Simulation summary

DFT (LDA) predicts that Al₂Ga₄N₄SbP [No. 8] (remark: doubtful: it includes the strain energy of another functional's geometry) has an energy relative to the composition-weighted average of Ga₂AlN₂P and Ga₂AlN₂Sb in their Cm forms of 39.37 meV atom⁻¹.